Simulation summary

Within r2SCAN+rVV10, tetrakis(dimethylamido)hafnium adsorbed on Ru(0001), with a full layer of H in fcc hollows (1.01 nm² cell) is found to have a d_min(Hf_molecule–Ru_surface) of 4.06 angstrom and a net molecular charge in the adsorbed state (Bader partitioning) of 0.22 e.